First-principles data

A Ga atom (bonded to 4 O at 1.81 to 1.89 Å) (the highest in coupling of 3 such) in a-In-Ga-O (cation ratio In:Ga = 1:2) (no defects, quench #2) was studied in r2SCAN with semicore states (remark: such values missed their lab check; a learned potential made the glass; the sign means little, as η is near 1), where its quadrupole coupling C_Q of ⁷¹Ga equals -11.1 MHz.
Within ωB97M-V without VV10//ωB97X-D3(BJ), gaseous SiMe2(OSiH3) (name: dimethyl(siloxo)silicon) is found to have a dipole moment of 0.95 D.
Within r2SCAN-D4//ωB97X-D3(BJ), gas-phase negative ion formation via e⁻ + HCOF → CHF + O⁻ (remark: not checked against measurements) is found to have a thermochemical threshold energy at 0 K of 6.62 eV.
Within rev-vdW-DF2 on r2SCAN+rVV10 geometries, one HF molecule in compacted SiO2 glass (in the ring of 10 Si and 10 O forming one cell's limiting constriction, whose centre lies 1.87 Å from the nearest atom of the undistorted network, shortest contact 1.58 Å for H···O) (remark: not checked against measurements; the glass is a bond-switching model) is found to have a barrier to permeation (highest point of the easiest path through the glass, relative to the free gas) of 0.92 eV and a barrier to diffusion (highest point of the easiest path through the glass, relative to the lowest site) of 1.33 eV.